First-principles data

At the DFT (r2SCAN) level, an arsenic-for-nitrogen substitution adjacent to the gallium self-interstitial in wurtzite GaN (space group P6₃mc, no. 186) (charge +3) (remark: such values missed their lab check, which had only other elements) shows an initial-state Ga 2p binding-energy shift from the perfect crystal (one atom 1.2 Å from the defect's centre) of 3.00 eV, an initial-state Ga 2p binding-energy shift from the perfect crystal (mean over 2 atoms 2.1 Å from the defect's centre) of 2.06 eV, an initial-state Ga 2p binding-energy shift from the perfect crystal (one atom 2.7 Å from the defect's centre) of 1.98 eV, an initial-state Ga 2p binding-energy shift from the perfect crystal (one atom 3.0 Å from the defect's centre, the lower in value of 2 sorts there) of 1.27 eV, an initial-state Ga 2p binding-energy shift from the perfect crystal (one atom 3.0 Å from the defect's centre, the higher in value of 2 sorts there) of 1.81 eV and an initial-state Ga 2p binding-energy shift from the perfect crystal (one atom 3.3 Å from the defect's centre) of 1.24 eV. At the DFT (r2SCAN) level, a carbon-for-oxygen substitution adjacent to the oxygen vacancy in monoclinic Ga₂O₃ (charge +2, on the O site with 4 Ga at 1.87 to 2.08 Å and the O site with 3 Ga at 1.84 to 1.94 Å) (remark: such values missed their lab check, which had only other elements) shows an initial-state Ga 2p binding-energy shift from the perfect crystal (one atom 3.3 Å from the defect's centre) of 1.02 eV and an initial-state Ga 2p binding-energy shift from the perfect crystal (one atom 3.8 Å from the defect's centre) of 1.02 eV.